compound  symmetry  system  theory  mean distance to the closest neighbouring atom [angstrom]  shortest bond length from Nb to its first coordination sphere [angstrom]  longest Nb bond length in the first coordination shell [angstrom]
TiNb3CN3  P3m1  -3.6% uniaxial strain along [11-20], other dimensions held  r2SCAN  2.151  2.155  2.269